Computed values

Calculations on orthorhombic RuSe₂ (ruthenium diselenide) (space group Pnnm, #58) with PBE0@PBE yield a calculated energy gap of 1.88 eV. Measurements on RuSe2 (Pa-3) find an optical gap of 1.0 eV (298 K). Calculations on tetragonal Ca₃BiTaO₇ (space group I4mm, #107) with PBE+D3(BJ) yield a calculated energy gap of 0.00 eV. Calculations on CdZnNCl (space group P3m1) with PBE+D3(BJ) yield a calculated energy gap of 0.00 eV. With PBEsol, we obtain for cubic ZnHfF₆ (space group Fm3̄m, #225) (under biaxial strain of -2.4% in the (110) plane) a calculated energy gap of 6.01 eV. Calculations on tetragonal HgBr (mercurous bromide) (space group I4/mmm, #139) with LDA (VWN) yield a calculated energy gap of 1.72 eV. With PBE, we obtain for 18R-zinc sulphide (under biaxial strain of +1.5% in the (0001) plane) a calculated energy gap of 1.90 eV. Measurements on unstrained ZnS (β, F-43m) find a band gap of 3.54 eV (300 K). With SCAN, we obtain for HfNbN2 (space group P-6m2) (on the lattice of HfZrN2) a calculated energy gap of 0.00 eV. With PBE, we obtain for trigonal ordered Hg₀.₅Zn₀.₅Se (space group P3m1, #156) (uniaxially strained by -2% along [0001]) a calculated energy gap of 0.00 eV.